| crystal | symmetry | system | theory | magnetic moment per atom [Bohr magnetons per atom] |
|---|---|---|---|---|
| HgCdMn2S3Se | Pm, no. 6 | keeping the Zn2CdHgS3Se lattice | PBEsol | 1.25 |
| Ni2RhTi | I4/mmm, no. 139 | P = 4.5 GPa | r²SCAN+SOC | 0.26 |
| TlVF3 | Pm-3m, no. 221 | - | HSE06 | 0.00 |
| GaAl3Co6Sr2 | P-6m2, no. 187 | - | r2SCAN | 0.59 |
| Co3Fe | R-3m, no. 166 | - | HISS | 2.25 |
| Pb2Fe2OS2F2 | I4/mmm | -3% biaxial strain in the (001) plane | LDA | 0.75 |
| NiAuO2 | R-3m, no. 166 | - | GAM | 0.24 |
| V4SiS8 | F-43m, no. 216 | keeping the V4SiSe8 lattice | LDA | 0.15 |